Pd8Pb3Si (P-6m2), at 12 GPa / PET-MAD-S 1.6 (machine-learned potential) / volume 15.9 Å³/atom
Ru2Fe2Co2O9 (No. 165) / PBE+U / volume 10.5 Å³/atom
ordered Hf0.25Ti0.75O2 (No. 3), (001)-plane biaxial strain: +1.5% / PET-OMAD-S (machine-learned potential) / energy relative to the unstrained cell 4.796 meV/atom / mean in-plane stress, positive in tension 4.681 GPa
ordered Cd0.5Zn0.5Se0.5Te0.5 (No. 25), (100)-plane biaxial strain: -1.6% / BLYP+D3 / lowest optical phonon at the zone centre (negative if imaginary) 31.08 cm⁻¹